Formula	Space group	Theory	Formation energy [eV atom⁻¹]
monoclinic GeMoO5	#15	r²SCAN+U	-1.8
orthorhombic Sr2Al2S5	#63	DFT-HSE06	-1.7
orthorhombic ScMoB4	#55	r²SCAN+rVV10	-0.7
triclinic TlDy15O23(O2)	#1	DFT-r2SCAN	-3.6